Calculated properties

According to HSE06 ΔSCF on r²SCAN+rVV10 geometries, a surface O atom (bonded to 2 Hf, and to Zr of the adsorbate; 0.2 Å below the adsorbate-free surface's top heavy atom) beside intact adsorbed ZrCl4 on fluorinated monoclinic HfO2(001) surface with 7.6 bridging F atoms per nm² (at a coverage of 0.95/nm²) (remark: its lab check passed, but had no case like this; one of several forms of this termination; the surface is metastable, as it has a lower form) has an O 1s binding energy (referenced to the vacuum level of the adsorbate-free surface, calibrated to one measured line) of 536.56 eV and a ΔEB(O 1s) relative to the substrate line of 0.08 eV.